Computed values

formula	system	functional	remark	result
reaction Ru(Me-amd)2(CO)2* → Ru(Me-amd)2(CO)* + CO* on Ru(0001) precovered with 3.8 NH per nm²	1.59 nm² cell, Me-amd: N,N'-dimethylacetamidinate	harmonic transition-state theory on rev-vdW-DF2	this method missed its lab check on clean surfaces' barriers; may be too fast, as any rise to the separated fragments isn't counted	decadic logarithm of the forward rate coefficient in s⁻¹ at 200 °C 9.8; decadic logarithm of the forward rate coefficient in s⁻¹ at 300 °C 10.5; decadic logarithm of the forward rate coefficient in s⁻¹ at 400 °C 10.9; log10 of the reactive sticking probability at 300 °C, assuming no blocking by the layer 0.0
(CH₃)₂NNH₂* + O* → CH₃N(CH₂)NH₂* + OH* on Mo(110) (10.7 O/nm² precoverage)	1.12 nm² cell	harmonic transition-state theory on r²SCAN+rVV10//rev-vdW-DF2	the same calculation in rev-vdW-DF2 missed its lab check on clean surfaces' barriers; the layer rearranges into a higher form than its reference, and a lower one may exist; the layer has a lower arrangement that the search missed; may be too fast, as any rise to the separated fragments isn't counted	base-10 logarithm of the per-site forward rate constant in s⁻¹ at 200 °C and unit coverages -7.5; base-10 logarithm of the per-site forward rate constant in s⁻¹ at 300 °C and unit coverages -3.9; base-10 logarithm of the per-site forward rate constant in s⁻¹ at 400 °C and unit coverages -1.5
reaction Rh(acac)(cod)* → Rh(cyclo[CH2CH2CHCHCH2CHCHCH])(acac)* + H* on Rh(111) precovered with 4.5 C2H5 per nm²	1.57 nm² cell, acac: acetylacetonate, cod: 1,5-cyclooctadiene	harmonic transition-state theory on optB88-vdW//rev-vdW-DF2	the same calculation in rev-vdW-DF2 missed its lab check on clean surfaces' barriers; may be too fast, as any rise to the separated fragments isn't counted	decadic logarithm of the forward rate coefficient in s⁻¹ at 200 °C 4.1; decadic logarithm of the forward rate coefficient in s⁻¹ at 300 °C 5.6; decadic logarithm of the forward rate coefficient in s⁻¹ at 400 °C 6.7
reaction Ir(cod)(Cp)* → Ir(Cp)* + cod* on Ir(111) precovered with 1.2 (Cp) per nm²	1.61 nm² cell, cod: 1,5-cyclooctadiene	harmonic transition-state theory on r²SCAN+rVV10//rev-vdW-DF2	the same calculation in rev-vdW-DF2 missed its lab check on clean surfaces' barriers; a stray imaginary mode, so a lower structure may lie near; DFT didn't follow the whole path; may be too fast, as any rise to the separated fragments isn't counted	decadic logarithm of the forward rate coefficient in s⁻¹ at 200 °C -7.2; decadic logarithm of the forward rate coefficient in s⁻¹ at 300 °C -3.5; decadic logarithm of the forward rate coefficient in s⁻¹ at 400 °C -0.9; log10 of the reactive sticking probability at 300 °C, assuming no blocking by the layer -9.8
reaction Ni(dmap)2* → Ni(dmap)* + dmap* on Al-terminated Ni2Al3(10-11)	dmap: 1-dimethylamino-2-propoxide	harmonic transition-state theory on RPBE//rev-vdW-DF2	-	decadic logarithm of the forward rate coefficient in s⁻¹ at 200 °C 8.4; decadic logarithm of the forward rate coefficient in s⁻¹ at 300 °C 9.2; decadic logarithm of the forward rate coefficient in s⁻¹ at 400 °C 9.8; log10(k_rev/s⁻¹) at 300 °C, per site at unit coverages -1.4; reactive sticking coefficient at 300 °C (log10) 0.0
reaction Al(CH₃)₃* + NiCl₂* → Al(CH₃)₃Cl* + NiCl* on the Al-terminated NiAl(100) surface	-	harmonic transition-state theory on RPBE//rev-vdW-DF2	only an estimate, as no saddle converged; further bonds break past the saddle	base-10 logarithm of the per-site forward rate constant in s⁻¹ at 200 °C and unit coverages 9.7; base-10 logarithm of the per-site forward rate constant in s⁻¹ at 300 °C and unit coverages 10.3; base-10 logarithm of the per-site forward rate constant in s⁻¹ at 400 °C and unit coverages 10.7
elementary reaction Al(CH₃)₃(ads) + ZrF₄(ads) → Al(CH₃)₃F(ads) + ZrF₃(ads) on the Al-terminated (110) surface of ZrAl₃ (D0_23)	-	harmonic transition-state theory on rev-vdW-DF2	this method missed its lab check on barriers; the barrier may be too low, as DFT didn't follow the whole path	base-10 logarithm of the per-site forward rate constant in s⁻¹ at 200 °C and unit coverages -2.6; base-10 logarithm of the per-site forward rate constant in s⁻¹ at 300 °C and unit coverages 0.3; base-10 logarithm of the per-site forward rate constant in s⁻¹ at 400 °C and unit coverages 2.3; log10(k_rev/s⁻¹) at 300 °C, per site at unit coverages 7.4
reaction AlH3(N(CH3)3)* → AlH2(N(CH3)3)* + H* on Al-terminated Al3Ti(110) precovered with 17.9 Ti per nm²	1.4 nm² cell	harmonic transition-state theory on rev-vdW-DF2	this method missed its lab check on clean surfaces' barriers; the program warned about an electronic state; an adsorbed state may be short-lived; it may split as it lands; the surface itself rearranges; may be too fast, as any rise to the separated fragments isn't counted	decadic logarithm of the forward rate coefficient in s⁻¹ at 200 °C 12.8; decadic logarithm of the forward rate coefficient in s⁻¹ at 300 °C 12.9; decadic logarithm of the forward rate coefficient in s⁻¹ at 400 °C 12.9
Al(CH₃)₂Cl* → Al(CH₃)₂* + Cl* on Al-terminated RuAl(100) with 14.9 Al/nm² preadsorbed	1.07 nm² cell	harmonic transition-state theory on optB88-vdW//rev-vdW-DF2	the same calculation in rev-vdW-DF2 missed its lab check on clean surfaces' barriers; the layer is metastable; may be too fast, as any rise to the separated fragments isn't counted	decadic logarithm of the forward rate coefficient in s⁻¹ at 200 °C 10.8; decadic logarithm of the forward rate coefficient in s⁻¹ at 300 °C 11.3; decadic logarithm of the forward rate coefficient in s⁻¹ at 400 °C 11.6; reactive sticking coefficient at 300 °C (log10) 0.0
reaction SiCl₄* → SiCl₃* + Cl* on Si-terminated IrSi(011) (axes b < a < c) precovered with 7.6 Si per nm²	1.57 nm² cell	harmonic transition-state theory on rev-vdW-DF2	this method missed its lab check on clean surfaces' barriers; the saddle is mainly another motion than the bond's breaking; may be too fast, as any rise to the separated fragments isn't counted	decadic logarithm of the forward rate coefficient in s⁻¹ at 200 °C 8.1; decadic logarithm of the forward rate coefficient in s⁻¹ at 300 °C 8.8; decadic logarithm of the forward rate coefficient in s⁻¹ at 400 °C 9.3; reactive sticking coefficient at 300 °C (log10) -3.6
SiH₃CH₃* dissociation into CH₃* and SiH₃* on the Co/Si-terminated CoSi₂(110) surface	-	harmonic transition-state theory on optB88-vdW//rev-vdW-DF2	the same calculation in rev-vdW-DF2 missed its lab check on barriers; it probably has a faster way to split; only an estimate, as no saddle converged	decadic logarithm of the forward rate coefficient in s⁻¹ at 200 °C 3.4; decadic logarithm of the forward rate coefficient in s⁻¹ at 300 °C 4.7; decadic logarithm of the forward rate coefficient in s⁻¹ at 400 °C 5.5; log10(k_rev/s⁻¹) at 300 °C, per site at unit coverages 0.8; reactive sticking coefficient at 300 °C (log10) -7.0
cleavage of CH₃Cl* into CH₃* and Cl* on Al/Cu-terminated η2-CuAl(001) (setting with b shortest and a longest)	-	harmonic transition-state theory on rev-vdW-DF2	this method missed its lab check on barriers	decadic logarithm of the forward rate coefficient in s⁻¹ at 200 °C 8.0; decadic logarithm of the forward rate coefficient in s⁻¹ at 300 °C 8.9; decadic logarithm of the forward rate coefficient in s⁻¹ at 400 °C 9.5; log10(k_rev/s⁻¹) at 300 °C, per site at unit coverages -10.7; reactive sticking coefficient at 300 °C (log10) -2.5